r2SCAN+rVV10 gives Mo5Si3 (110) on top of CrSBr (001) (remark: this method failed a lab check: work of separation) an ideal work of separation (W_sep) of 0.73 J/m^2.

r2SCAN+rVV10 gives In (001) on top of HfSiS (001) an ideal work of separation (W_sep) of 0.45 J/m^2, a minimum interfacial distance of 2.95 Å and a ΔΦ (In relative to HfSiS) of -0.70 eV.